DFT results

DFT-r2SCAN predicts that VTaC2 in P4/mmm, tetragonal has a mean density of states in a window of roughly ±0.4 eV centred on E_F of 0.496 states/eV per atom.
DFT-PBE predicts that Sr2N(11-20) in R-3m, rhombohedral (thickness t = 7.7 Å) has a specific surface energy of 0.51 J/m2.
DFT-PBE predicts that α-WO3(100) in P4/ncc, tetragonal (thickness t = 13.2 Å) (remark: doubtful: it includes the strain energy of another functional's geometry) has a specific surface energy of 0.88 J/m2.
DFT-PBEsol gives CoAg in P-6m2, hexagonal an enthalpy of formation of 0.47 eV per atom.